MnHf6AsP (space group P-6) | MS-B86bl (remark: doubtful: it includes the strain energy of another functional's geometry) | ΔH_mix relative to Hf6MnAs2 (P-62m) and Hf6MnP2 (P-62m) -1.223 meV per atom